Computed values

formula  space group  case  method  computed smallest direct gap [eV]
RbInF2Cl2  P4/mmm  -  DFT (PBEsol)  3.478
Pb2HfSnO6  Imm2  lattice fixed to that of Pb2HfTiO6  DFT (r2SCAN)  2.156
SiAsS  P-1  +2.4% uniaxial strain along [100]  LDA (VWN)  1.705
CaMg2CdO4  Cmmm  -  hybrid DFT (HSE06)  4.475
AgNCO  Cmcm  -  PBEsol+D3(BJ)  2.153
InGa3As2Sb2  Amm2  under 8 GPa  hybrid DFT (HSE06)  0.555
ScInAlN3  P3m1  -  TPSS  2.301
YAgSeTe  R-3m  -  PBE0+SOC  2.880